We ran HSE06 on the (1 0 0) facet of CuS$_{2}$Y (space group #62) (slab thickness = 6.6 Å) and found that its surface energy is 0.5 J/m².
When RhSc$_{3}$Si$_{2}$Y$_{3}$ (space group #189) is calculated with optPBE-vdW, the mean atomic volume is 23 Å³/atom.